Calculated properties

Within N12-SX, the (010) facet of monoclinic Cd2Zn3Se2Te3 [Cm, No. 8] (6.4 Å film) is found to have an ionization energy of 5.72 eV. Within r²SCAN, the (110) facet of tetragonal ordered Mg0.5Hg0.5Te [I-42d, No. 122] (9.1 Å film) is found to have an ionization energy of 5.64 eV. The (10-10) facet of hexagonal cadmium oxide [P6_3/m, No. 176] (19.7 Å film) was studied in GGA-PBEsol, where its ionization energy equals 5.14 eV. The (11-20) facet of rhombohedral SrIn2SnO6 [R-3, No. 148] (5.5 Å film) was studied in r²SCAN, where its ionization energy equals 6.45 eV. Within HSE, the (010) facet of orthorhombic Al3PAs2 [Cmc2_1, No. 36] (10.3 Å film) is found to have an ionization energy of 5.94 eV. The (100) surface of HfGeO4 [P4/nbm] (5.1 Å film) was studied in HSE, where its ionization energy equals 8.46 eV. A freestanding sheet of trigonal arsenic [P-3m1, No. 164] (4 layers) was studied in r2SCAN+D4, where its ionization energy equals 4.72 eV. Within HSE, the (101) surface of Ra2TeH2 [I4/mmm] (8.5 Å film) is found to have an ionization energy of 3.13 eV.